DFT-r2SCAN predicts that the As_{O} defect in monoclinic HfO₂ (threefold-coordinated O site, charge state -1, As displaced off-site on relaxation) has a d(As–Hf) for the 2 closest Hf neighboring As or its starting site of 2.43 Å, an As–Hf bond-stretching force constant k (2 closest Hf among the neighbours of As and of its original site) of 13.0 eV/Å², a 3rd shortest As–Hf distance, counting neighbors of As and of its unrelaxed position of 2.63 Å, an As–Hf stretching force constant for the 3rd nearest Hf among the neighbors of As and of its initial site of 5.2 eV/Å², an interatomic distance between As and the closest of the oxygen atoms neighboring it or its unrelaxed position of 2.81 Å and a k_stretch(As–O) for the O closest to As among those adjacent to it or to its initial site of 3.9 eV/Å².